First-principles data

ordered GaTe0.25Se0.5S0.25 [Cm, #8], +2.4% biaxial strain parallel to (001), zero out-of-plane strain
functional: PBEsol
calculated smallest direct gap: 0.811 eV